Calculated properties

GGA-PBEsol gives SnSeTe (C2/m) (-0.5% equibiaxial strain in (100)) a lattice constant a of 13.18 Å, a lattice constant b of 4.039 Å, a lattice constant c of 7.052 Å, a density of 6.584 g/cm³, a mean distance to the nearest neighbour of 2.845 Å and a shortest distance from Te to its first shell of neighbours of 2.965 Å. r2SCAN+rVV10 predicts that NiNb2Se6 (C2/m) has a lattice constant a of 12.60 Å, a lattice constant b of 3.398 Å, a lattice constant c of 10.39 Å, a density of 6.084 g/cm³, a mean distance to the nearest neighbour of 2.448 Å and a β of the conventional cell of 118.2 °. GGA-PBEsol gives Al$_2$Co$_3$B$_2$ (Cmmm) a lattice constant a of 2.905 Å, a lattice constant b of 16.80 Å, a lattice constant c of 2.740 Å, a density of 6.269 g/cm³ and a mean distance to the nearest neighbour of 2.106 Å. GGA-PBEsol gives Cu$_2$Fe (Fmmm) (-0.75% equibiaxial strain in (001)) (remark: not the ground state) a lattice constant a of 3.454 Å, a lattice constant b of 3.492 Å, a lattice constant c of 11.12 Å, a density of 9.063 g/cm³, a mean distance to the nearest neighbour of 2.456 Å and a shortest distance from Cu to its first shell of neighbours of 2.456 Å. GGA-PBEsol predicts that IrPtCo6Si4 (Pm) (+0.5% biaxial strain in the (001) plane) has a lattice constant a of 5.155 Å, a lattice constant b of 3.750 Å, a lattice constant c of 7.036 Å, a density of 10.42 g/cm³, a mean distance to the nearest neighbour of 2.293 Å and a shortest distance from Ir to its first shell of neighbours of 2.399 Å. GGA-PBEsol gives GaNiPdMn (I$\bar{4}$m2) (-1% equibiaxial strain in (001)) a lattice constant a of 3.777 Å, a lattice constant c of 7.170 Å, a density of 9.410 g/cm³, a mean distance to the nearest neighbour of 2.604 Å, a shortest distance from Ga to its first shell of neighbours of 2.604 Å and a longest distance from Ga to its first shell of neighbours of 2.671 Å. r²SCAN predicts that Ni$_2$Ru$_4$Lu$_5$Y (I4/mmm) has a lattice constant a of 4.720 Å, a lattice constant c of 19.62 Å, a density of 11.29 g/cm³ and a mean distance to the nearest neighbour of 2.845 Å. r²SCAN predicts that Sn$_5$Co$_2$Y$_4$ (C2/m) (-1% equibiaxial strain in (010)) has a lattice constant a of 13.67 Å, a lattice constant b of 4.460 Å, a lattice constant c of 10.47 Å, a density of 7.035 g/cm³, a mean distance to the nearest neighbour of 2.734 Å and a shortest distance from Y to its first shell of neighbours of 3.053 Å. GGA-PBEsol gives FeY$_2$C$_2$ (C2/m) (+1.5% equibiaxial strain in (001)) a lattice constant a of 10.93 Å, a lattice constant b of 5.045 Å, a lattice constant c of 6.553 Å, a density of 5.558 g/cm³, a mean distance to the nearest neighbour of 2.070 Å and a shortest distance from C to its first shell of neighbours of 1.849 Å. GGA-PBEsol predicts that ordered Ge$_{1.5}$Si$_{1.5}$N$_4$ (R3) (+0.75% equibiaxial strain in (0001)) has a lattice constant a of 9.447 Å, a lattice constant c of 5.737 Å, a density of 4.653 g/cm³, a mean distance to the nearest neighbour of 1.772 Å, a shortest distance from N to its first shell of neighbours of 1.739 Å and a longest distance from N to its first shell of neighbours of 1.864 Å. r²SCAN predicts that NbZrCAs (P$\bar{3}$m1) (P$\bar{3}$m1 ordering, 10% unlike pairs) has a lattice constant a of 3.396 Å, a lattice constant c of 12.28 Å, a density of 7.340 g/cm³ and a mean distance to the nearest neighbour of 2.387 Å. GGA-PBEsol predicts that V4CrCo3 (P4/mmm) has a lattice constant a of 2.866 Å, a lattice constant c of 11.37 Å, a density of 7.690 g/cm³, a mean distance to the nearest neighbour of 2.468 Å, a shortest distance from V to its first shell of neighbours of 2.456 Å and a longest distance from V to its first shell of neighbours of 2.877 Å.